Calculated properties

## SrO in P6_3/mmc, started as P63/mmc
WC results
energy relative to the rocksalt structure: 91.33 meV/atom